tetragonal CaWO4, H at an interstitial site (H_i) by r2SCAN with HSE06 band edges (remark: further charges may be stable) -> zero-phonon line (ZPL) for hole capture at q = -1 4.14 eV, structural relaxation energy after a defect of charge -1 captures a hole 2.38 eV, free-to-bound emission peak (radiative hole capture, initial q = -1) 1.76 eV, FWHM at room temperature of the luminescence from hole capture by a centre of charge -1 0.98 eV
CuAu-ordered InGaP2 [P-4m2], (112) facet, top layer P, then InGa by r²SCAN -> surface energy 0.77 J/m²
half-Heusler LiAlSi, (311) facet, top layer a half layer of Li, then Si and, on the other side, top layer a half layer of Li, then Al by r²SCAN -> mean surface excess energy per unit area 1.14 J/m², energy separation of unfilled surface states below the conduction-band bottom 0.27 eV, average tensile surface stress (τ_11 + τ_22)/2 0.6 N/m
cubic GaAl3N4 [P-43m], (210) facet, top layer Ga (out of GaAl), then a half layer of N, a half layer of Al and 2 N, from the bulk band edges by HSE -> E_vac − E_CBM 1.11 eV
tetragonal TiAl3 [I4/mmm], dilute limit of Mg doping by r²SCAN (remark: it replaces Ti; with a chemical potential of -1.75 eV for the replaced atom) -> solution energy relative to the elemental solute 0.41 eV
orthorhombic Sr2ZnS3 [Pnma], hole trapped by its own lattice distortion by r²SCAN -> polaron binding energy 0.05 eV, level energy relative to the VBM (E − E_VBM) 0.55 eV, structural distortion energy ΔE_dist 0.50 eV
tetragonal Cr3SnN [P-4m2], (100) facet, top layer Cr2N, then CrSn by r²SCAN -> workfunction 3.77 eV
SrCu2O2 [I41/amd], interstitial H by HSE (remark: further charges may be stable) -> (+/-) charge transition level above the VBM 1.95 eV, (+/-) charge transition level below the CBM 1.24 eV
cubic PtIn6Ge2O9 [Fm-3m], H at an interstitial site (H_i), in the growth that favours it most by r2SCAN with HSE06 band edges -> defect formation energy at mid-gap 1.32 eV
triclinic WNCl3 [P-1] by r2SCAN+rVV10 -> energy of exfoliation 10.1 meV Å⁻², exfoliation energy E_exf 37 meV atom⁻¹, IE (monolayer) 7.74 eV
monoclinic La3Ni2Ge4 [C2/m] by r²SCAN -> atomic volume 22.1 Å^3/atom
trigonal BaAg2MgV2O8 [P-3], Al atom occupying a Mg lattice site (Al_Mg) by HSE -> (+/0) charge transition level above the VBM 3.27 eV, (+/0) charge transition level below the CBM 1.15 eV
rhombohedral Bi6SeO12 [R-3], Sn atom occupying a Bi lattice site (SnBi), in equilibrium with the phases into which the crystal would decompose by r2SCAN with HSE06 band edges -> defect formation energy at mid-gap 1.37 eV
Nb2Se [C2/m], (100) surface, ending in Se over 2 Nb by r²SCAN -> tensile surface stress τ averaged over in-plane directions 0.6 N/m
BN [F-43m], Be on B's site next to Si on B's site by HSE -> binding energy (E_F at the VBM, positive = bound) 0.87 eV, binding energy (E_F at midgap, positive = bound) 0.87 eV, binding energy (E_F at the CBM, positive = bound) 0.74 eV, binding energy (neutral defects, positive = bound) 6.63 eV
xenotime-type ScAsO4, (110) facet, top layer 2 O, then ScAs by r²SCAN -> surface energy 0.97 J/m²